First-principles data

- baddeleyite-type HfO$_{2}$, vacant O site neighboring Nb substituting for Hf, on the O site with 4 Hf neighbours at a mean 2.20 Å, net spin 1 μB at charge -2 and 2 μB at charge -3, in a metastable form at charge -3: DD-r²SCAN (remark: the host also self-traps holes; such values missed their lab check) vertical emission energy for radiative capture of a hole by the defect in charge state -3 5.40 eV
- β-Si$_{3}$N$_{4}$, Pd substituting for Si, net spin 1 μB at charge +1 and 2 μB at charge 0: HISS (remark: the spin is unsure; such values missed their lab check) vertical photoluminescence energy for electron capture at charge +1 5.48 eV, vertical photoionisation energy for hole release from charge state +1 1.14 eV
- InGaZnO4 [P2/m], interstitial F, with its cations ordered, net spin 3 μB at charge +2 and 2 μB at charge +1, in a metastable form at charge +1: DD-r²SCAN (remark: the same atoms are lower as another defect; such values missed their lab check) vertical photoluminescence energy for electron capture at charge +2 1.91 eV, vertical photoionisation energy for hole release from charge state +2 2.17 eV
- diamond-cubic Ge, substitutional Hg, net spin 2 μB at charge 0 and 1 μB at charge -1: HISS (remark: the spin is unsure; such values missed their lab check) vertical photoluminescence energy for electron capture at charge 0 0.79 eV, vertical photoionisation energy for electron release from charge state -1 0.93 eV, vertical emission energy for radiative capture of a hole by the defect in charge state -1 0.13 eV, vertical photoionisation energy for hole release from charge state 0 0.27 eV
- α-Al2O3 [R-3c], Br on O's site, net spin 2 μB at charge +3 and 1 μB at charge +2: DD-r²SCAN (remark: one charge is never the lowest (negative U); the spin is unsure; such values missed their lab check) vertical photoluminescence energy for electron capture at charge +3 6.74 eV, vertical photoionisation energy for electron release from charge state +2 10.00 eV, vertical emission energy for radiative capture of a hole by the defect in charge state +2 0.15 eV, vertical photoionisation energy for hole release from charge state +3 3.41 eV
- β-Ga$_{2}$O$_{3}$, vacant O site, on the O site with 3 Ga neighbours at a mean 1.91 Å, net spin 0 μB at charge +2 and 1 μB at charge +1, in a metastable form at charge +2: r2SCAN meta-GGA (remark: one charge is never the lowest (negative U); the host also self-traps holes; such energies were too low in their lab check) vertical emission energy for radiative capture of a hole by the defect in charge state +1 0.47 eV
- 4H-SiC, Ca substituting for Si, on the quasi-cubic site of Si, net spin 1 μB at charge -1 and 0 μB at charge -2: HSE06 hybrid DFT (remark: such energies were too low in their lab check) vertical photoluminescence energy for electron capture at charge -1 1.13 eV, vertical photoionisation energy for electron release from charge state -2 1.99 eV, vertical emission energy for radiative capture of a hole by the defect in charge state -2 1.15 eV, vertical photoionisation energy for hole release from charge state -1 2.01 eV
- wurtzite AlN [P63mc], C on N's site, net spin 2 μB at charge +1 and 1 μB at charge 0: r2SCAN meta-GGA (remark: such energies were too low in their lab check) vertical photoluminescence energy for electron capture at charge +1 3.97 eV, vertical photoionisation energy for hole release from charge state +1 0.94 eV
- m-ZrO$_{2}$, Mo substituting for Zr, net spin 1 μB at charge +1 and 2 μB at charge 0: HISS (remark: the host also self-traps holes; such values missed their lab check) vertical emission energy for radiative capture of a hole by the defect in charge state 0 1.87 eV, vertical photoionisation energy for hole release from charge state +1 4.10 eV
- wurtzite GaN [P6$_{3}$mc], B substituting for Ga, net spin 1 μB at charge +1 and 0 μB at charge 0: HSE06 hybrid DFT (remark: such energies were too low in their lab check) vertical photoluminescence energy for electron capture at charge +1 1.78 eV, vertical photoionisation energy for hole release from charge state +1 1.43 eV
- diamond cubic Si, Mn in an interstitial position, net spin 5 μB at charge +2 and 4 μB at charge +1: HSE06 hybrid DFT (remark: such energies were too low in their lab check) vertical photoluminescence energy for electron capture at charge +2 0.67 eV, vertical photoionisation energy for electron release from charge state +1 0.83 eV, vertical emission energy for radiative capture of a hole by the defect in charge state +1 0.31 eV, vertical photoionisation energy for hole release from charge state +2 0.47 eV